Within LAK on r2SCAN geometries, a Ga atom (bonded to 4 O; 3.35 Å from the defect) at an O vacancy (charge +2; the missing O was bonded to 1 Ga and 2 Zn; nearest metals Zn at 2.3 Å, Zn at 3.0 Å, Ga at 3.4 Å, Zn at 3.5 Å and Ga at 3.6 Å) in amorphous InGaZnO4 (remark: such values missed their lab check; a learned potential made the glass; includes a lasting rearrangement of the glass) is found to have a ⁷¹Ga quadrupolar coupling constant C_Q of 8.3 MHz.